DFT results

Mg-doped Σ9 (221)[1-10] symmetric tilt grain boundary in bcc Mo, solute coverage of one atom per 0.89 nm² by r2SCAN (remark: not checked against measurements) → ΔE_seg,FS from substitutional bulk Mo, minimum-energy site on either fracture surface, negative if bound -2.08 eV